Calculated properties

r2SCAN run on moissanite-6H (silicon carbide), initial structure: P63mc finished: total energy with respect to the R3m structure = -0.72 meV per atom